{"compound": "BaSe2S", "space_group": "Cc", "method": "DFT-LDA", "remark": "doubtful: it relaxed to a cell whose proportions differ from the given one's by over 8%", "average volume per atom [Å^3/atom]": 28.8}
{"compound": "LaAu2Cd2", "space_group": "Fmmm", "method": "HSE", "density of states N(E) averaged over approximately EF ± 0.4 eV [states/eV per atom]": 0.439, "highest phonon frequency at q = 0 for the cell used in the calculation [cm^-1]": 161.4}
{"compound": "Au2B", "space_group": "P63/mmc", "method": "optPBE-vdW", "density of states N(E) averaged over approximately EF ± 0.2 eV [states/eV per atom]": 0.351}
{"compound": "KICl2", "space_group": "R-3m", "method": "r²SCAN", "remark": "without LO-TO splitting", "highest phonon wavenumber at q = 0 (without LO–TO splitting) [cm^-1]": 259}
{"compound": "Ir3Rh", "space_group": "P4/mmm", "method": "GGA-PBEsol", "intrinsic resistivity at 300 K [micro-ohm cm]": 5.2}
{"compound": "Ti2Pd2NiCuZn2", "space_group": "P-4m2", "method": "HSE", "formation enthalpy [eV atom⁻¹]": -0.45}
{"compound": "ordered PdSi0.5Ge0.5S4", "space_group": "P-1", "method": "r²SCAN+D3(BJ)", "remark": "doubtful", "electron band mass [m_0]": 0.56}
{"compound": "Pb4SnTe5", "space_group": "Immm", "method": "DFT-LDA", "remark": "without LO-TO splitting", "highest phonon wavenumber at q = 0 (without LO–TO splitting) [cm^-1]": 117}
{"compound": "HfNb2AlC4", "space_group": "Pmmm", "method": "PET-OMAD-S (machine-learned potential)", "remark": "without LO-TO splitting", "highest phonon wavenumber at q = 0 (without LO–TO splitting) [cm^-1]": 697}
{"compound": "Sr2Li2HfSe5", "space_group": "C2/m", "system": "(001) biaxial strain, ε = -0.5%", "method": "GGA-PBEsol", "wavenumber of the lowest-lying optical phonon at the Brillouin zone centre (negative if imaginary) [cm^-1]": 36.37}
{"compound": "L12 TaCo3", "space_group": "Pm-3m", "system": "(001) biaxial strain, ε = +1.5%", "method": "vdW-DF-cx", "wavenumber of the lowest-lying optical phonon at the Brillouin zone centre (negative if imaginary) [cm^-1]": 163.1}
{"compound": "In3YSb2Se6", "space_group": "Cm", "method": "GGA-PBEsol", "remark": "doubtful", "electron band mass [m_0]": 0.21}
{"compound": "ordered Hf0.5Zr0.5Ni2Al", "space_group": "P-6m2", "method": "PET-OMat-S (machine-learned potential)", "average volume per atom [Å^3/atom]": 14.5}
{"compound": "Li2YInSeS3", "space_group": "Pm", "method": "evGW0@r²SCAN", "calculated minimum vertical band gap [eV]": 2.456}
{"compound": "Ga3BN2P2", "space_group": "P-4m2", "system": "using the Al3BN2P2 cell parameters", "method": "rev-vdW-DF2", "calculated band gap Eg [eV]": 0.34}
{"compound": "ordered AlP0.75As0.25", "space_group": "Amm2", "system": "(010) biaxial strain, ε = -3%", "method": "r²SCAN", "wavenumber of the lowest-lying optical phonon at the Brillouin zone centre (negative if imaginary) [cm^-1]": 89.74, "lattice thermal conductivity at 300 K, averaged over x, y and z [W/m-K]": 59.39, "average κL at 300 K (isotopically pure) [W/m-K]": 59.39}
{"compound": "BaMgS2O8", "space_group": "R-3", "method": "GGA-PBEsol", "bulk elastic modulus [GPa]": 55}
{"compound": "Al2TeSe", "space_group": "P-6m2", "method": "DFT-LDA", "formation enthalpy [eV atom⁻¹]": -0.51}
{"compound": "cesium lead bromide (CsPbBr3)", "space_group": "I4/mcm", "system": "(110) biaxial strain, ε = -0.8%", "method": "GGA-PBEsol", "direction-averaged optical dielectric constant": 4.704, "static refractive index n(0) averaged over directions": 2.169}
{"compound": "Ba4N2Se", "space_group": "Cmcm", "method": "r²SCAN", "ρ [g/cm3]": 5.424, "average nearest-neighbor distance ⟨dNN⟩ [Å]": 2.741, "lattice parameter along the a axis [Å]": 4.291, "unit-cell parameter b [Å]": 13.77, "c-axis length [Å]": 13.60, "average Ba-site bond length (first coordination sphere) [Å]": 2.835}
{"compound": "ZnAg3", "space_group": "Pm-3m", "method": "DFT-LDA", "wavenumber of the lowest-lying optical phonon at the Brillouin zone centre (negative if imaginary) [cm^-1]": 109.6}
{"compound": "Ba3SeO6", "space_group": "R-3", "method": "TM", "average volume per atom [Å^3/atom]": 15.8}
{"compound": "calcium squarate (CaC4O4)", "space_group": "I41/amd", "method": "r²SCAN", "static relative permittivity": 7.0}
{"compound": "FeZn5", "space_group": "R32", "method": "GGA-PBEsol", "remark": "not the ground state; without LO-TO splitting", "highest phonon wavenumber at q = 0 (without LO–TO splitting) [cm^-1]": 236}